First-principles data

At the r2SCAN meta-GGA level, an O atom (neighbours Ga at 1.79 Å (which has 4 O), Ga at 1.80 Å (4 O); 2.88 Å from the defect) at an O vacancy holding one H (charge -1; as H on metal; the missing O was bonded to 1 In, 1 Ga and 1 Zn; nearest metals Zn at 2.0 Å, In at 2.1 Å, Ga at 2.2 Å, Ga at 2.6 Å and Ga at 2.9 Å) in amorphous InGaZnO4 (remark: not checked against measurements; a learned potential made the glass; it may ionize in a larger cell; metals trap two of the electrons, and in HSE06 such forms are almost never as stable as charge +1; without the cell's charged background, about 0.2 eV higher per unit of positive charge; with the core hole its sign may differ) shows a ΔE_B(O 1s, initial state) with respect to the pristine-film O average of -0.58 eV and an initial-state O 1s core-level binding energy shift relative to the same atom in the defect-free structure of -0.64 eV.